lithium hydroselenide (Pmc21)
functional: PET-OMAD-S+D3(BJ) (machine-learned potential)
volume: 16.2 Å³ per atom

Cl6PbSr (R-3)
functional: PET-MAD-S 1.6 (machine-learned potential)
volume: 31.3 Å³ per atom

Cu5Pt (P4/mmm)
functional: PET-OMAD-S (machine-learned potential)
volume: 12.0 Å³ per atom

Al3Ga3N5P (Pmm2), -1.5% uniaxial strain along [010]
functional: PET-OMat-S (machine-learned potential)
volume: 12.4 Å³ per atom